Simulation summary

Calculations on a Zn substitutional on Al (Zn(Al)) (site 2 of 2) in Al2FeMn (space group I-4m2) (1 in every 18 substituted) with PBEsol yield a DOS within ~0.4 eV of E_F of 0.756 states/eV per atom, a DOS spin polarization near E_F of -32.97 %, a cell spin magnetic moment of 41.04 μB and a maximum local spin moment of 2.541 μB. With MS1, we obtain for a neutral N vacancy (site 5 of 6) in Ga2B5N6As (space group Cm) (42-atom cell) a computed electronic gap between occupied and empty levels of 0.000 eV. With PBEsol, we obtain for Zn3Ni2IrLa3 (space group P-62m) an E_f of -0.4 eV/atom. With HSEsol+SOC, we obtain for the (0 1 0) surface of NbTa2Sc3C6 (space group C2/m) (14.3 Å thin film) a work function of 3.9 eV. Calculations on a W substitutional on Ca (W(Ca)) in cubic calcium metasilicate perovskite (space group Pm-3m) (1 in every 8 substituted) with PBEsol yield a computed maximum gap around the Fermi energy of 2.687 eV and a computed electronic gap between occupied and empty levels of 0.000 eV. With HISS, we obtain for Pb3SnLa4O4 (space group I4mm) a computed E_g of 0.0 eV. Calculations on the (110) surface of Ca2CdSb2 (space group Pnma) (7.7 Å film) with HSE06 yield a CBM depth below vacuum of 3.2 eV. With r²SCAN+D3(BJ), we obtain for Sb substituting for Pb in MgPbBr4 (space group P2/m) (1 in 4) a substitution energy of 2.6 eV. Calculations on ordered Cd0.8Hg0.2S0.6Se0.4 (space group Imm2) with Stillinger-Weber (force field) (remark: without LO-TO splitting) yield a highest optical phonon frequency at Γ of 360 1/cm. With PET-OMat-S (machine-learned potential), we obtain for the (1 0 0) surface of AuRh2Y2 (space group P4/mbm) (7.1 Å thin film) a surface energy γ of 1.3 J/m^2. Calculations on a neutral vacancy on the Ni sublattice (V(Ni)) (next to 9 Ni and 2 P) in Ni8LaP2 (space group C2/m) (33 atoms/cell) with r2SCAN yield a mean radial shift ⟨Δr⟩ of the defect's first neighbours (negative if inward) of -0.039 Å and a largest host-atom relaxation distance of 0.145 Å. Calculations on a Cu substitutional on Pd (Cu(Pd)) (13-fold site) in Al5Pd6 (space group C2/m) (1 in every 18 substituted) with LDA (remark: doubtful: it includes the strain energy of another functional's geometry) yield a substitution energy of 1.2 eV. With r2SCAN, we obtain for GaNiPdTi (space group F-43m) a DOS within ~0.4 eV of E_F of 0.710 states/eV per atom. With rVV10, we obtain for the (0001) surface of Pt2Te (space group P63/mmc) (17.4 Å film) a DOS within ~0.2 eV of E_F of 0.432 states/eV per atom. Calculations on neutral O in an interstitial position (O(i)) in W6Ta5Hf (space group C2/m) (24-atom supercell, referenced to the pure elements) with HSE06 (remark: doubtful: it includes the strain energy of another functional's geometry) yield a formation enthalpy of -3.5 eV. With LDA, we obtain for neutral O in an interstitial position (O(i)) in SnLaMg (space group I4/mmm) (30-atom supercell, referenced to the pure elements) (remark: doubtful: it includes the strain energy of another functional's geometry) a formation enthalpy of -4.8 eV.